Calculated properties

According to binary-encounter-Bethe (BEB) theory on Hartree-Fock orbitals with an ωB97M-V threshold, gaseous FeCl2(CO)3 (name: tricarbonyldichloroiron) (remark: not checked against measurements; Hartree-Fock's electronic state may differ from DFT's; a ground state's spin is unsure) has an electron collisional ionisation rate coefficient in a Maxwellian plasma with kT_e = 2 eV of 3.1e-16 m³/s, an electron collisional ionisation rate coefficient in a Maxwellian plasma with kT_e = 3 eV of 2.7e-15 m³/s, an electron collisional ionisation rate coefficient in a Maxwellian plasma with kT_e = 5 eV of 1.8e-14 m³/s and an electron collisional ionisation rate coefficient in a Maxwellian plasma with kT_e = 10 eV of 1e-13 m³/s.